Computed values

Formula & Space group & System & Functional & Remark & Result \\
\hline
CH2CHCHCH2(a) → CH2CHCHCH(a) + H(a) on the Si-terminated (111) face of TiSi2, Strukturbericht C54 & - & - & optB88-vdW//rev-vdW-DF2 & not checked against measurements; the surface itself rearranges & reaction energy E_rxn, non-interacting separate adsorbates 0.07 eV \\
clean Ru(0001) surface & - & (diisopropylamino)silane adsorbed on a full inhibitor layer of butanethiol (bound by BuSH → C4H9S* + ½ H2; 5.7 per nm²), 1.57 nm² supercell & optB88-vdW//r²SCAN+rVV10 & not checked against measurements & molecular ΔE_ads (negative for binding) -0.52 eV \\
amorphous InGaZnO_x (In/Ga/Zn molar ratio 3/1/1) & - & O atom (neighbours Ga at 1.87 Å (which has 4 O), Ga at 1.91 Å (4 O), In at 2.22 Å (6 O), In at 2.46 Å (6 O); 2.22 Å from the defect) at an O vacancy (charge +2; the missing O was bonded to 1 In and 2 Ga; nearest metals Ga at 2.0 Å, In at 2.1 Å, Ga at 2.3 Å, Zn at 2.7 Å and In at 3.4 Å) & r²SCAN with half a core hole & such values missed their lab check; a learned potential made the glass & O K-edge XAS onset shift vs. the same atom in the defect-free structure 0.07 eV; O K-edge XAS centroid shift vs. the same atom in the defect-free structure -0.09 eV \\
Na2Si2O5 with an amorphous structure & - & reaction Na-O + H2O → Na-OH + H-O of one molecule with one Na-O bond, for cleavage of one typical Na–O bond of length 2.33 Å, Na center bound to 5 O, departing O bound to 1 Si and 3 Na, angles at O of 94°, 101° and 113° to the bond & PBE0-D3(BJ) on r²SCAN+rVV10 geometries & the same calculation in r2SCAN+rVV10 missed its lab check on reaction energies; a learned potential made the glass; other bonds change too; the search is unsure in glasses with a metal; the attacked bond doesn't fully break & energy of the product minus that of the free molecule plus the empty glass 0.50 eV \\
beta-gallium(III) oxide & C2/m, no. 12 & nitrogen interstitial (N_i), total spin moment of 2 μB in the +1 charge state and 1 μB in the 0 charge state, with a metastable structure in the +1 charge state & DD-r²SCAN + one-dimensional multiphonon theory with HSE06 coupling & other routes probably dominate; depends on where the coupling is taken; such values missed their lab check badly, and real capture can be far faster & σ_n(T = 300 K) for direct multiphonon capture of an electron at a defect of charge +1 8.1e-17 cm² \\
gas-phase reaction Cu(hfac)2(C2H4) → Cu(hfac)2 + C2H4 & - & hfac: hexafluoroacetylacetonato & r²SCAN-D4//PBE0-D3(BJ) & this method missed its lab check; a ligand is only loosely held & bond-breaking enthalpy at 298 K 27.0 kJ/mol \\
amorphous InGaZnO_x (In/Ga/Zn molar ratio 1/3/2) & - & Ga atom (bonded to 4 O; 3.54 Å from the defect) at interstitial H (charge -1; as H on metal; nearest metals Zn at 1.6 Å, In at 2.1 Å, Ga at 2.4 Å, Ga at 3.1 Å and Ga at 3.2 Å) & LAK on r²SCAN geometries & such values missed their lab check; a learned potential made the glass; usually not the lowest form at this charge; includes a lasting rearrangement of the glass & ⁷¹Ga quadrupolar coupling constant C_Q -14.9 MHz \\
Ti–Nb pair (neutral atoms, isolated) & - & ΔE = E_pair − ΣE_atom, lowest electronic state identified & scalar-relativistic r²SCAN & not checked against measurements & energy relative to the separated atoms at R = 0.6 Å 879.2 eV; energy relative to the separated atoms at R = 0.7 Å 520.5 eV; energy relative to the separated atoms at R = 0.8 Å 303.2 eV \\
rutile tin dioxide & - & substitutional phosphorus impurity at the oxygen site (PO) & r2SCAN meta-GGA & - & QTAIM charge of the P atom with the defect in the +5 charge state 2.34 e; QTAIM charge of the P atom with the defect in the +3 charge state 1.32 e; QTAIM charge of the P atom with the defect in the +1 charge state 0.15 e; QTAIM charge of the P atom with the defect in the 0 charge state -0.58 e \\
gaseous SiCl3(OAc) & - & name: (acetato)trichlorosilane & ωB97X-D3(BJ) & - & stockholder (Hirshfeld) charge on Si 0.41 e; Hirshfeld partial charge on each chlorine atom -0.08 e; Hirshfeld charge on the acetato ligand -0.16 e \\
bare W(110) versus amorphous SiO2 with 4.1 OH per nm² & - & initial uptake of (cyclopentadienyl)tris(dimethylamido)hafnium after the inhibitor iodoethane (100 Pa; a full layer wherever it stays), precursor at 10 Pa & transition-state theory on r²SCAN+rVV10 (no better than guessing on published processes) & this method missed its lab check on sticking probabilities; first steps on ideal surfaces, not a film's selectivity; one patch of a glass that a learned potential made; the slab has a lower form; this approach missed its lab check on selectivity; uptake on W(110) is rough & log10 of the W(110)/SiO2 uptake rate ratio at 150 °C -10.7; log10 of the W(110)/SiO2 uptake rate ratio at 250 °C -10.8; log10 of the W(110)/SiO2 uptake rate ratio at 350 °C -10.8 \\
Hf0.5Zr0.5O2:Mg (3.12 cat%) in the monoclinic P21/c phase with compensating V_O on 1.56% of sites & - & epitaxial constraint: polar phase (001), biaxial strain -3%, orientation of lowest energy for this phase, 1 SQS, Zr16Hf15MgO63 & HSE06 on r²SCAN+rVV10 geometries & not checked against measurements & computed band gap (counting any defect levels) 5.4 eV \\